Within DFT-r2SCAN, rhombohedral CdCl<sub>6</sub>Ge (space group R-3) is found to have a K<sub>0</sub> of 32 GPa.
Within PET-MAD-S 1.6 (machine-learned potential), rhombohedral Al<sub>6</sub>As<sub>3</sub>GaN<sub>4</sub> (space group R3m) is found to have a K<sub>0</sub> of 115 GPa.
Pd8CuAg (space group P4/m) was studied in MACE-MPA-0 (machine-learned potential), where its K<sub>0</sub> equals 138 GPa.
trigonal Al<sub>5</sub>AsGaP<sub>5</sub> (space group P3m1) was studied in GFN1-xTB (tight binding), where its K<sub>0</sub> equals 67 GPa.